DFT results

## O vacancy near the interface of m-HfO₂(001) on a-SiO₂, 6.0 Å into the amorphous SiO2 from interface 1, total charge 0, reaction: Si-Si + HF → Si-F + H-Si
RPBE results
remark: one path at one site in one model; not checked against measurements
energy change from the isolated neutral site and gaseous HF to the initial state: 0.15 eV
energy at the top of the minimum-energy path relative to the unreacted neutral site and isolated HF: 1.93 eV
final-state energy on the reaction path, measured from the unreacted neutral site and isolated HF: -0.64 eV